Task: estimate the harmonic transition-state theory on r2SCAN+rVV10//rev-vdW-DF2 result for the reaction Co(Me-amd)2* → Co(CH3NC(CH3)NCH2)(Me-amd)* + H* on Co/Si-terminated CoSi(100) precovered with 5.1 CH3 per nm² (1.56 nm² cell, Me-amd: N,N'-dimethylacetamidinate) (remark: the same calculation in rev-vdW-DF2 missed its lab check on clean surfaces' barriers; the slab's lower magnetic state isn't used; may be too fast, as any rise to the separated fragments isn't counted; may be bound too weakly, as this method favours another spin).
Answer: decadic logarithm of the reactive sticking coefficient at 300 °C in the absence of blocking by the layer 0.0

Q: What does transition-state theory on HSE06-D3(BJ)//r2SCAN+rVV10 with a ωB97M-V cluster correction give for the etch step (*Si)3Si(OH) + H2O(g) → (*Si)2Si(OH)2 + *SiH (H2O breaking the Si-Si back bond) on OH-passivated Si(111) with one OH per outermost Si atom (1.15 nm² surface cell) (remark: r2SCAN+rVV10 missed its lab check on barriers)?
A: The base-10 logarithm of the reaction rate in s⁻¹ per unoccupied site, starting from the gaseous reactant at 1 Torr and 250 °C is -10.1, the base-10 logarithm of the reaction rate in s⁻¹ per unoccupied site, starting from the gaseous reactant at 1 Torr and 600 °C is -5.5, the log10(k/s⁻¹) for barrier crossing from the adsorbed state at 25 °C is -18.6, the log10(k/s⁻¹) for barrier crossing from the adsorbed state at 250 °C is -5.3 and the log10(k/s⁻¹) for barrier crossing from the adsorbed state at 600 °C is 1.9.

Q: What does PBEsol on HSE06 geometries give for the Ga-Ge pair (Ga(Si)–Ge(Si)) in α-quartz silicon dioxide (P3221, no. 154) (charge +1, spin 1, about C1 symmetry, nucleus: O with 2 Si at 1.59 to 1.64 Å, 4.88 Å from the atom with the most spin) (remark: not a gapped ground state in this method)?
A: The isotropic hyperfine interaction with the oxygen-17 nucleus is -0.63 MHz, the anisotropic part b of the ¹⁷O hyperfine interaction (A∥ = a_iso + 2b) is -6.25 MHz, the ¹⁷O NQCC is -4.74 MHz and the Voronoi atomic spin population ρ is 0.077 electrons.

Task: estimate the DFT-PBEsol result for amorphous W60Si15C25 (melt-quenched) (remark: a learned potential made the glass).
Answer: separation of the closest pair of Si atoms 2.31 angstrom, closest Si···C contact 1.92 angstrom, closest Si···W contact 2.36 angstrom, separation of the closest pair of C atoms 2.49 angstrom, closest C···W contact 1.98 angstrom and separation of the closest pair of W atoms 2.53 angstrom

Q: What does RPBE//rev-vdW-DF2 give for HfCpCl adsorbed on Hf/N-terminated HfN(100) (remark: the same calculation in rev-vdW-DF2 missed its lab check)?
A: The formation energy relative to Hf(s), CH4(g), HCl(g) and H2(g) is 3.84 eV.

Task: estimate the DFT-r2SCAN result for Fe incorporated on the Ti sublattice in rutile (titania).
Answer: μ_Fe in the PAW sphere at defect charge state q = +1 2.45 μ_B, μ_Fe in the PAW sphere at defect charge state q = 0 3.32 μ_B, μ_Fe in the PAW sphere at defect charge state q = -1 4.08 μ_B and μ_Fe in the PAW sphere at defect charge state q = -2 3.65 μ_B

Task: estimate the LAK on r2SCAN geometries result for an O atom (neighbours Ga at 1.85 Å (which has 4 O), Zn at 1.94 Å (4 O), In at 2.05 Å (2 O); 3.57 Å from the defect) at an O vacancy holding one H (charge 0; as H on metal; the missing O was bonded to 1 In and 2 Zn; nearest metals Zn at 1.8 Å, Zn at 1.9 Å, In at 2.5 Å, Zn at 2.8 Å and In at 3.0 Å) in amorphous In-Ga-Zn-O (In:Ga:Zn = 1:1:4) (remark: a learned potential made the glass; this form is never the stable one in HSE06).
Answer: N_s↑ − N_s↓ in the atom's PAW sphere 0.005 electrons and p-electron spin moment of the atom within its PAW sphere 0.098 electrons

Q: What does r2SCAN+rVV10 give for a (001) superlattice of anatase TiO2 and ZrO2 (2 and 1 cation planes in turn, stress-free, space group C2/c) (remark: not checked against measurements)?
A: The average Ti–ligand bond length is 1.951 angstrom, the shortest bond distance involving titanium is 1.846 angstrom, the effective CN of Ti atoms is 5.7, the maximum displacement of titanium atoms from their ideal sites is 0.17 angstrom, the average Zr–ligand bond length is 2.060 angstrom and the shortest bond distance involving zirconium is 2.021 angstrom.

Q: What does DFT (LDA) give for the tetragonal P42/nmc phase of HfO2 with 12.5% of its cations replaced by La, one adjacent cation plane after another along the c axis of the polar phase, and 3.12% of its O atoms removed for charge neutrality (Hf28La4O62 supercell, zero stress) (remark: the same calculation in r2SCAN+rVV10 missed its lab check; the polar phase is strongly distorted; the tetragonal cell is distorted, and is tetragonal only on average)?
A: The total energy difference with respect to the polar Pca2_1 polymorph is -26.5 meV per formula unit.

Q: What does r2SCAN on r2SCAN+rVV10 geometries give for a Si atom (in Cl3Si; bonded to 3 Cl, and to Zr of the surface) of the adsorbed product of the step SiCl3* → SiCl2* + Cl* (earlier: Si2Cl6 dissociates at its bond to SiCl3; SiCl3 = trichlorosilyl) on bare monoclinic ZrO2(-111) (coverage 0.75 per nm²) (remark: the product may have lower forms)?
A: The Bader charge on Si in the ground state is 1.58 e, the atoms-in-molecules (AIM) charge on Si with the core vacancy present and its charge counted is 1.30 e and the Bader electron gain ΔN of the adsorbate in response to core ionization (overestimates the transferred charge) is 0.27.

Task: estimate the RPBE//r2SCAN+rVV10 result for the removal of one surface atom as RhO2(g) on clean Rh(111) surface after uptake of 12.1 O atoms/nm² (0.75 nm² surface cell) (remark: not checked against measurements; a rebuilt layer, which a real surface needn't reach; an upper bound; r2SCAN+rVV10's magnetism here may be an artefact).
Answer: minimum removal energy over the sites sampled, any ligands coming from the surface 3.59 eV

Q: What does r2SCAN+rVV10 give for Gd-doped polar orthorhombic Hf0.5Zr0.5O2 (Pca2₁) with Gd on 6.25% of cation sites and charge-compensating vacancies on 1.56% of O sites ((001) layer under equibiaxial strain of +2%, one Hf15Zr15Gd2O63 special quasi-random cell, domain-wall-free switching with interchange of spacer and polar sublayers) (remark: not checked against measurements)?
A: The ΔE between final and initial polarization states, E_final − E_initial, with dopants kept on their original sites is 10.8 meV per formula unit and the ½ΔP on switching, c-axis component is 40.9 μC/cm².

Q: What does DFT-r2SCAN give for ZnTe (F-43m) at a substitutional In doping level of 2.8×10²⁰ cm⁻³ (Zn-site dopant fraction x = 1.56%) (charge-neutral periodic doping, cell fixed to the undoped r2SCAN+rVV10 lattice, dopant site symmetry -43m) (remark: not checked against measurements)?
A: The mean NN distance d_NN of In is 2.893 angstrom, the In off-centering distance is 0.00 angstrom, the magnetic moment per dopant atom is 0.91 μ_B and the mean NN distance d_NN of the replaced atom (undoped host) is 2.633 angstrom.

Task: estimate the DD-PBE0 on HSE06 geometries result for the La-Y pair (La(Hf)–Y(Zr)) in hafnium zirconate (Pc, no. 7) (polar orthorhombic phase, Hf and Zr in alternate (001) planes, charge -1, spin 1/2, about C1 symmetry, nucleus: Zr with 7 O at 2.04 to 2.22 Å, 3.19 Å from the atom with the most spin) (remark: this charge is never the stable one; the defect's images may have set the spin's place; the isotropic part is numerically unsure by about 3 MHz; the isotropic part lacks core polarization).
Answer: a_iso(⁹¹Zr) 4.96 MHz

Task: estimate the DFT-r2SCAN result for a Zn atom (bonded to 4 O; 3.69 Å from the defect) at an O vacancy holding one H (charge +1; as H on metal; the missing O was bonded to 1 In and 3 Zn; nearest metals Zn at 1.7 Å, Zn at 2.2 Å, In at 2.2 Å, Zn at 2.5 Å and Zn at 3.2 Å) in a-InZnO (In:Zn = 1:3) (remark: not checked against measurements; a learned potential made the glass; without the cell's charged background, about 0.2 eV higher per unit of positive charge; with the core hole its sign may differ).
Answer: ΔE_B(Zn 1s, initial state) with respect to the pristine-film Zn average 0.36 eV and initial-state Zn 1s core-level binding energy shift relative to the same atom in the defect-free structure 0.16 eV

Task: estimate the DFT-HSE06 result for the Al-H pair (Al(Mg)–H(i)) in rock-salt magnesia (q = +1, S = 1/2, approximate Cs symmetry) (remark: this charge is never the stable one).
Answer: integrated spin density summed over all Al sites 0.00 electrons, integrated spin density summed over all H sites 0.51 electrons, integrated spin density summed over all Mg sites 0.02 electrons and integrated spin density summed over all O sites 0.47 electrons

Task: estimate the ωB97X-D3(BJ) result for the reactant complex of the gas-phase protolysis Mo((CH3)3CN)2(N(CH3)2)2 + CH3OH → Mo((CH3)3CN)2(N(CH3)2)(CH3O) + HN(CH3)2 (multiplicity: singlet).
Answer: S − S(separated reactants) at 298 K and 1 bar -162.9 J/(mol K) and overall charge on the first reactant's atoms by Hirshfeld (stockholder) partitioning 0.05 e

Task: estimate the r2SCAN ΔSCF on r2SCAN+rVV10 geometries result for a Ti atom (in Cl3Ti; bonded to 3 Cl, and to 2 O of the surface) of the adsorbed product of the step O-H* + TiCl4 → O-TiCl3* + HCl on hydroxylated rutile SnO2(110) slab, 4.7 terminal OH and 4.7 μ-OH per nm² (at a coverage of 0.78/nm²) (remark: not checked against measurements; the product may have lower forms; less sure for a transition metal in a compound).
Answer: Ti 2p3/2 core-level shift with respect to Ti bound to 4 Cl atoms in gaseous TiCl4 -2.15 eV, Ti 2p3/2 BE shift, initial-state part (reference: Ti bonded to 4 Cl in gas-phase TiCl4) -1.14 eV and final-state component ΔE_final of the Ti 2p3/2 shift from Ti bonded to 4 Cl in TiCl4 gas -1.01 eV

Q: What does DFT-r2SCAN give for tin interstitial in amorphous ZrO2 (in charge state +2, E_F = (E_VBM + E_CBM)/2, averaged over the most favourable site per cell) (remark: not checked against measurements; a learned potential made the glass)?
A: The solution energy with bulk tin as the reference state is 0.00 eV and the insertion energy relative to an isolated Sn atom is -3.12 eV.

Task: estimate the result of a mean-field microkinetic model on optB88-vdW//rev-vdW-DF2 (worse than guessing on published processes) for thermal ALD of copper on Cu(111) from Cu(hexafluoroacetylacetonate)(1,5-cyclooctadiene) with NH3 as co-reactant (doses: 10 Pa for 2 s then 100 Pa for 10 s, with 5 s purges, cod: 1,5-cyclooctadiene, hfac: hexafluoroacetylacetonate) (remark: this model missed its lab check; the precursor already loosens a ligand as it lands; the model has no sink for the precursor's carbon, so any that stays limits growth; saturation is unsure, as dense layers rebuild the surface; no growth of Cu, with solid C favoured; that may be false, as this functional puts deposition too far uphill).
Answer: net growth per cycle (GPC) of Cu at 100 °C 0.035 atoms/nm²

Task: estimate the binary-encounter-Bethe (BEB) theory on G0W0 levels//ωB97X-D3(BJ) result for gaseous FeI2(CO) (name: carbonyldiiodoiron) (remark: not checked against measurements).
Answer: total cross section for ionization by electron impact at 70 eV 17.0 Å², total cross section for ionization by electron impact at 100 eV 16.1 Å², total cross section for ionization by electron impact at 200 eV 12.6 Å², total cross section for ionization by electron impact at 500 eV 7.47 Å² and total cross section for ionization by electron impact at 1000 eV 4.57 Å²

Q: What does DFT-HSE06 give for the Au interstitial in FeSi-type ruthenium monosilicide (remark: an unsure finite-size correction; a lower state may be missing; a charge may not be stable; this method missed its lab check on levels)?
A: The zero-phonon energy for hole capture at a centre of charge -1 is 0.45 eV, the Franck–Condon shift for hole capture at charge -1 is 0.09 eV, the emission peak energy for radiative hole capture in charge state -1 is 0.36 eV and the PL band width W(300 K) for hole capture by the -1 state is 0.16 eV.

Q: What does DFT-r2SCAN give for an O atom (bonded to 3 Ga; 2.75 Å from the defect) at an O vacancy holding one H (charge -1; as H on metal; the missing O was bonded to 1 In and 2 Ga; nearest metals In at 1.8 Å, Ga at 1.8 Å, Ga at 2.4 Å, Ga at 3.2 Å and Ga at 3.3 Å) in amorphous In-Ga-Zn-O (In:Ga:Zn = 1:4:1) (remark: such values missed their lab check; a learned potential made the glass; metals trap two of the electrons, and in HSE06 such forms are almost never as stable as charge +1)?
A: The ¹⁷O C_Q is 5.06 MHz and the EFG asymmetry parameter η is 0.46.

Q: What does HSE06 on r2SCAN geometries give for an O atom (bonded to 3 In and 1 Zn; 3.05 Å from the defect) at an O vacancy (charge 0; the missing O was bonded to 3 In; nearest metals In at 1.6 Å, In at 1.9 Å, In at 2.1 Å, In at 3.6 Å and In at 3.6 Å) in a-InZnO (In:Zn = 5:1) (remark: such values missed their lab check; a learned potential made the glass)?
A: The ¹⁷O C_Q is 2.23 MHz.